{"compound": "ordered Ba0.5Sr0.5HfO3", "space_group": "P4/mmm", "method": "HSE06@PBE", "calculated band gap [eV]": 5.38}
{"compound": "In3Sb2As", "space_group": "P3m1", "system": "+0.75% shear strain between [0001] and [11-20]", "method": "B3LYP", "remark": "doubtful: the run may have ended in a false, metastable or unconverged electronic or spin state", "calculated band gap [eV]": 0.50}
{"compound": "CdSc2S4", "space_group": "I-4", "system": "on the lattice of CdAl2S4", "expt.": "unstrained CdSc2S4 (spinel, Fd-3m): optical gap 2.3 eV (optical absorption)", "method": "HSE03", "calculated band gap [eV]": 3.02}
{"compound": "CsAu3Se2", "space_group": "P-3m1", "system": "-1.5% biaxial strain in the (10-10) plane", "method": "HSE06@PBE", "calculated band gap [eV]": 1.98}
{"compound": "ordered CuIn0.5Ga0.5O2", "space_group": "P-3m1", "system": "-2.4% isotropic strain within the (0001) plane", "method": "PBE+U", "calculated band gap [eV]": 0.50}
{"compound": "chloromagnesite (magnesium chloride)", "expt.": "band gap 9.2 eV", "method": "DFT (LDA)", "calculated band gap [eV]": 5.37}
{"compound": "In6TeSe2S3", "space_group": "Cm", "system": "-3.6% axial strain along [100] at fixed cross-section", "method": "HSE06@PBE", "calculated band gap [eV]": 1.27}
{"compound": "WSeTe", "space_group": "P-6m2", "system": "ordered P-6m2 structure with 0% unlike-atom pairs", "method": "DFT (LDA)", "calculated band gap [eV]": 0.66}
{"compound": "Cr3FeO6", "space_group": "R3", "system": "-3% biaxial strain in the (0001) plane", "method": "PBEsol+U", "calculated band gap [eV]": 1.68}
{"compound": "W2TaReS8", "space_group": "P-6m2", "system": "+2% uniaxial strain along [11-20]", "method": "r2SCAN+D3(BJ)", "calculated band gap [eV]": 0.00}
{"compound": "rubidium nickel chloride", "space_group": "P63/mmc", "method": "B3LYP", "calculated band gap [eV]": 4.03}
{"compound": "GaAlSb2", "space_group": "R3m", "method": "PBE0@PBE", "calculated band gap [eV]": 1.45}